Calculated properties

## amorphous indium gallium zinc oxide with an atomic ratio of In:Ga:Zn = 2:2:1, metal with a share of the trapped electrons at interstitial H (charge -1; with two electrons trapped on metals)
LAK on r2SCAN geometries results
remark: such values missed their lab check; a learned potential made the glass; some sites may ionize in a larger cell; some sites aren't minima in HSE06; some sites include a lasting rearrangement of the glass; most sites are probably less stable than at charge +1
absolute ⁶⁷Zn C_Q (mean of 6 sites where that metal is Zn): 24.4 MHz
lower end of the range of ⁶⁷Zn C_Q magnitudes across 6 sites occupied by zinc: 7.4 MHz
largest absolute ⁶⁷Zn NQCC (C_Q) of 6 sites with Zn in that position: 32.9 MHz
spread (1 s.d.) in the absolute value of the nuclear quadrupole coupling constant C_Q of ⁶⁷Zn among 6 sites where the atom is zinc: 10.0 MHz
gallium-71 quadrupolar coupling magnitude C_Q averaged across 10 sites where the atom is gallium: 24.1 MHz
smallest magnitude of the ⁷¹Ga quadrupole coupling constant C_Q over 10 sites where the metal is Ga: 16.7 MHz

## the gas-phase reaction SiClF3 → SiF3 + Cl
PBE0-D3(BJ) results
enthalpy of reaction at 298 K: 478.7 kJ mol⁻¹
reaction entropy at 298 K and 1 bar: 141 J/(mol K)

## the third transition state in the aqueous cleavage of the Ge-H bond of GeH(SiH3)F-H (a cluster model of SiGe) by OH⁻, 3 further explicit waters, etchant at 1 mol/L, associative path; at this point: H transfer
ωB97M-V/SMD//B3LYP-D4 results
intrinsic atomic orbital partial charge on the central germanium atom: 1.04 e
charge of the departing H atom in the intrinsic atomic orbital basis: -0.46 e

## anatase TiO2 with 2 Al for Ti and 1 O vacancy in 12 formula units, lowest arrangement found, stress-free, space group C2/m, the ideal anatase cell's axes a ≤ b
PBEsol on r2SCAN+rVV10 geometries results
remark: this method missed its lab check
clamped-ion permittivity ε_∞,a: 5.83
high-frequency relative permittivity ε_∞ in the b direction: 5.62
ε_∞ along c: 5.61

## [ZrCl₂(H₂O)₆]²⁺ complex in water, dodecahedral ligand environment, total spin 0
B3LYP-D4/C-PCM with no outer waters results
O–H bond length for the most positively charged H: 0.972 Å
ZPE: 404.6 kJ mol⁻¹
coordination number of Zr: 8

## (2×1)-reconstructed Ge(100) surface with each dimer atom capped by a single Cl, etch step (*Ge)2(*GeCl)GeCl + Br2(g) → (*Ge)2GeBrCl + *GeBrCl (Br2 breaking the Ge-Ge dimer bond), computational cell spanning 1.28 nm² in the surface plane
HSE06-D3(BJ)//r2SCAN+rVV10 with a ωB97M-V cluster correction results
remark: not checked against measurements
ΔE_ads prior to reaction (< 0 when bound): -0.22 eV
energy change on forming the product from the separated reactants: -0.91 eV

## a-InGaZnO₄ model prepared by cooling at 3 K/ps, O atom (bonded to 1 In and 2 Ga; 3.30 Å from the defect) at an O vacancy (charge 0; the missing O was bonded to 2 In and 1 Ga; nearest metals Ga at 1.6 Å, In at 1.8 Å, In at 2.4 Å, Ga at 3.3 Å and Zn at 3.4 Å)
LAK on r2SCAN geometries results
remark: such values missed their lab check; a learned potential made the glass
C_Q (e²qQ/h) of ¹⁷O: 5.64 MHz

## NaCl-type BaO, stress-free, space group Fm-3m, pseudocubic axes a ≤ b ≤ c, single domain at 0 K and fixed strain
r2SCAN+rVV10 with PBEsol's Born charges and ε∞ results
remark: not checked against measurements; the soft mode is very sensitive to the pseudopotentials
relative permittivity ε_r in the c direction from the D–E chord between ±1 MV/cm: 51.3
electric-field-induced polarisation in the c direction at 1 MV/cm: 4.45 μC/cm2
energy-storage density W at E = 1 MV/cm (E ∥ c): 2.18 J/cm³

## GaN(0001)–Al₂SiO₅ interface structure, mean line of the regular Al atoms inside the amorphous Al2SiO5 in a stack
PBEsol on HSE06 geometries results
remark: one small model of the interface; the frozen core made Al's shifts 12% off in test molecules
standard deviation of per-atom Al 2p shifts in the initial-state approximation: 0.35 eV

## vacuum-separated ZrO₂ (011) slab containing 8 cation planes and constructed from the antipolar orthorhombic structure (space group Pbca), indices in the a, b, c = 10.1, 5.3, 5.1 Å setting, adsorbate-free
one-shot HSE06 on r2SCAN+rVV10 orbitals and geometries results
remark: not checked against measurements; the k-mesh can miss a band edge
χ (bulk CBM, two-surface average): 2.08 eV

## a 5-atom Mn cluster on bare TiN(100), unreacted with the surface
RPBE results
remark: the same calculation in r2SCAN+rVV10 missed its lab check
energy of the heaped or upright form less the flat-lying form: -0.82 eV

## SiF* on Si-terminated TiSi₂(021) (C49 phase, cell with a < c < b)
rev-vdW-DF2 results
remark: this method missed its lab check
formation energy relative to HF(g), SiH₄(g) and H₂(g): -1.79 eV

## hydrolytic cleavage of the Si–F bond in Si(OH)₂F-F in liquid water, in neat water with 3 additional explicit waters, associative route
PBE0-D3(BJ)/SMD//B3LYP-D4 results
remark: this method missed its lab check
ΔG of the product complex vs. separated reactants (25 °C): 14.0 kJ mol⁻¹

## tetragonal molybdenum disilicide, molybdenum-site cobalt
RPBE results
remark: not checked against measurements
P_min, lowest principal value of the elastic dipole tensor P_ij (P > 0 for expansion): -5.8 eV
intermediate principal elastic dipole component (sign convention: positive = expansive): -3.1 eV
elastic dipole tensor, max. principal value (> 0 for expansion): -3.1 eV

## zirconium in P6₃/mmc, no. 194, Si solute atom at an Zr lattice site near the I2 SF on (0001)
DFT (r2SCAN) results
remark: this method missed its lab check
Δγ per 1% of sites (dilute random solution estimate): -21.3 mJ/m²

## chlorine-terminated m-HfO₂(1̄11) with a Cl surface density of 9.2 nm⁻², reaction Hf* + 4 Cl* + pyridine(g) → Hf vacancy + HfCl4(py)(g) (py = pyridine) at a top Hf atom (originally bonded to 4 O and 3 Cl), simulation cell with a 1.31 nm² cross-section parallel to the surface
RPBE//r2SCAN+rVV10 results
remark: not checked against measurements; includes the strain of a crowded layer; may include a rearrangement of the surface
energy change of the overall reaction per etched atom: -2.92 eV